Calculated properties

[r2SCAN+D3(BJ)] Si4CGe3 in Pmm2, B substituting for C, 1 in 4 (remark: doubtful: it includes the strain energy of another functional's geometry): ΔE_sub = -0.54 eV
[HSE06] (11-20) InAl3As2Sb2 surface in R3m, no. 160, 10.6 Å thin film: E_vac − E_CBM = 4.13 eV